GeSi$_{10}$C in No. 156 (-2% biaxial strain parallel to (0001)) was studied in LAK, where its volume equals 18.4 Å³/atom.
Sr2CdH6 in Fm-3m was studied in LDA, where its volume equals 11.9 Å³/atom.